Crystal  Case  Functional  Remark  Free-surface segregation energy from a substitutional site in bulk Nb (negative if bound) (solute left where the cleavage finds it) [eV]
Co at the bcc Nb Σ5 (210)[001] symmetric tilt GB  one solute atom per 0.98 nm²  r2SCAN  not checked against measurements; the two sides sheared, so it depends on the coverage  0.01